First-principles data

[PBEsol] InCu₇O₄ in P2/m, monoclinic: lattice constant a = 4.267 Å, lattice constant b = 5.712 Å, lattice constant c = 6.854 Å
[HSE06@PBE] ordered Ga₀.₅Al₀.₅P, (112̄0)-oriented slab, film thickness ~8 Å, {110}-oriented with respect to the parent cubic axes, N in place of the outermost P: calculated band gap = 1.0 eV
[HSE06@PBE] rock-salt PbSe in Fm-3m, (110) surface, 17.4 Å film: calculated smallest direct gap = 0.965 eV; vs experimental value: bulk PbSe (rocksalt, Fm-3m): smallest direct gap = 0.29 eV (300 K, direct)
[PBEsol] ordered Cd₀.₅Zn₀.₅O in P3m1, trigonal, Sn incorporated on the Cd sublattice (site 2 of 3), 11.1% Sn-doped: lattice constant a = 3.375 Å, lattice constant c = 16.91 Å, mean distance from the doped site to its 4 nearest neighbours = 2.075 Å, change in volume per atom = 0.535 %
[PBE+D3(BJ)] KAgGeF₆ in F4̄3m, cubic, Sb incorporated on the Ge sublattice, sublattice concentration 1/4: net spin moment of the cell = 1 μB, largest spin moment on one atom = 0.423 μB
[r²SCAN] PtPdTe₂Se₂ in Pm, monoclinic, P incorporated on the Te sublattice (next to 2 Pd and 1 Pt), sublattice concentration 1/8: lattice constant a = 5.164 Å, lattice constant b = 3.893 Å, lattice constant c = 6.746 Å, mean distance from the doped site to its 3 nearest neighbours = 2.387 Å, change in volume per atom = -1.648 %
[HSE06@PBE] InCl in Cmcm, (100) surface, 6.4 Å film: electron affinity = 3.2 eV
[PBEsol] (112̄0)-oriented CaCdAsBr surface in P6̄m2, hexagonal, 7.2 Å slab: ionization energy = 4.5 eV
[PBE] GaS, Ge incorporated on the Ga sublattice in a sheet, sublattice concentration 1/18 (remark: doubtful): net spin moment of the cell = 0.469 μB, largest spin moment on one atom = 0.057 μB
[PBE] Al₃Si in P6₃/mmc, hexagonal: density of states within about 0.4 eV of the Fermi level = 0.443 states/eV per atom, highest zone-centre vibration of the computed cell = 333.4 cm⁻¹
[PET-OMat-S+D3(BJ) (machine-learned potential)] Zn4S3Se in P3m1: volume = 20 Å³ per atom
[HSE06@PBE] K2MgCl4 in I4/mmm: calculated smallest direct gap = 6.608 eV
[LDA] Ag₂In₃ in P3̄m1, trigonal (remark: doubtful: it includes the strain energy of another functional's geometry): formation energy = 0.0 eV per atom
[r²SCAN+rVV10] theophrastite (H₂NiO₂), 2D form, 3-layer-thick film: electron affinity = 0.9 eV
[SevenNet-l3i5 (machine-learned potential)] rock-salt ZrN in Fm-3m, (001) surface, 9.1 Å film: surface energy = 1.2 J/m²
[PBEsol] Mo3S4SeTe in Cm, sheet, 1 layer: calculated smallest direct gap = 1.528 eV